Computed values

In experiments on PbTe (Fm-3m), the electron affinity is 4.7 eV. LDA predicts that a (11-20)-oriented surface of hexagonal lead monotelluride (PbTe) (No. 194) (13.5 Å slab) has an electron affinity of 3.99 eV.
r²SCAN predicts that the (100) surface of Cs2PbBr4 (C2/m) (18.7 Å film) has an electron affinity of 2.29 eV.
BEEF-vdW predicts that a substitutional S impurity at the F site (SF) in a sheet of uranium difluoride dioxide (UO2F2) (substituted fraction x = 1/14) (remark: doubtful: the result may have an error that comes from the set-up or the analysis) has an electron affinity of 8.21 eV.
GGA-PBEsol gives an atomically thin sheet of germanium(II) sulfide (GeS) (remark: doubtful) an electron affinity of 4.06 eV.
HSE06+D3 predicts that an atomically thin sheet of rhombohedral LaFAt2 (No. 160) (number of layers: 2) (remark: doubtful: the result may have an error that comes from the set-up or the analysis) has an electron affinity of 3.22 eV.
r²SCAN gives a (11-20)-oriented surface of trigonal Rb2YScS4 (No. 164) (7.8 Å slab) an electron affinity of 2.10 eV.
optB88-vdW gives an atomically thin sheet of trigonal Hf2SnS6 (No. 162) (1 ML) an electron affinity of 6.13 eV.
GGA-PBEsol predicts that a (100)-oriented surface of orthorhombic Zn3SSeTe (No. 44) (4.0 Å slab) has an electron affinity of 3.30 eV.
r2SCAN+D3(BJ) predicts that an atomically thin sheet of orthorhombic ScPoBr (No. 59) (number of layers: 2) has an electron affinity of 4.44 eV.
LDA gives an atomically thin sheet of orthorhombic ZrSnTe4 (No. 36) (1 ML) an electron affinity of 4.14 eV.
HSE predicts that a (11-20)-oriented surface of trigonal Ga3NPSb (No. 156) (7.5 Å slab) has an electron affinity of 4.15 eV.
r2SCAN+D3(BJ)-ATM gives a (10-10)-oriented surface of trigonal GaAl2P3 (No. 157) (5.8 Å slab) an electron affinity of 4.42 eV.